| Crystal | Symmetry | System | Theory | Remark | Result |
|---|---|---|---|---|---|
| Ge2Si2Ta3Te4Zr | Fmm2, no. 42 | - | r²SCAN | - | DOS within ~0.4 eV of E_F 0.369 states/eV per atom |
| Fe5Ge2Mo | P-4m2, no. 115 | - | GGA-PBEsol | - | DOS within ~0.4 eV of E_F 0.850 states/eV per atom; spin polarization near the Fermi level -14.07 %; G_VRH 83.67 GPa; modulus of elasticity (Hill average) 220.8 GPa; highest phonon frequency at q = 0 for the cell used in the calculation 348.9 1/cm; maximum atom-resolved spin moment 2.121 μB |
| Hf4Si4TaW3 | I-42m, no. 121 | -1.5% equibiaxial strain in (001) | mTASK | doubtful | DOS within ~0.4 eV of E_F 0.383 states/eV per atom |
| Sc2IrPd | Cmmm | - | DFT-LDA | - | DOS within ~0.4 eV of E_F 0.600 states/eV per atom |
| OTeY | Cmce, no. 64 | - | HSE | - | DOS within ~0.4 eV of E_F 0.155 states/eV per atom; G_VRH 30.28 GPa; modulus of elasticity (Hill average) 81.53 GPa; Poisson's ratio (Hill) 0.346; longitudinal sound velocity v_l (polycrystalline) 4.540 km s⁻¹; S-wave velocity of the polycrystalline material 2.202 km s⁻¹ |
| CrZn3Zr2 | R-3m, no. 166 | - | WC | - | DOS within ~0.4 eV of E_F 0.939 states/eV per atom; maximum atom-resolved spin moment 2.311 μB |
| HfMg3Pd3Ti2Zr3 | Cmm2, no. 35 | - | HSE | - | DOS within ~0.4 eV of E_F 0.470 states/eV per atom; E_mix (ref. MgHfZrPd and MgTiZrPd, both P4mm) 13.05 meV per atom |
| Cr2Ru3Ir3 | Fmmm | - | TASK | doubtful | DOS within ~0.4 eV of E_F 0.815 states/eV per atom; spin polarization near the Fermi level 14.12 %; maximum atom-resolved spin moment 3.231 μB |
| Hf2Ru | P4/mmm, no. 123 | - | HISS | - | DOS within ~0.4 eV of E_F 0.510 states/eV per atom |
| AlB2-type TiB2 | P6/mmm | - | r²SCAN+D3(BJ) | - | DOS within ~0.4 eV of E_F 0.130 states/eV per atom |
| MoSi8W3 | P4/mmm, no. 123 | - | WC | - | DOS within ~0.4 eV of E_F 0.113 states/eV per atom |
| Al2Co3Ru | P4mm, no. 99 | - | r²SCAN | - | DOS within ~0.4 eV of E_F 0.633 states/eV per atom; spin polarization near the Fermi level -41.14 %; highest phonon frequency at q = 0 for the cell used in the calculation 363.3 1/cm; maximum atom-resolved spin moment 1.740 μB |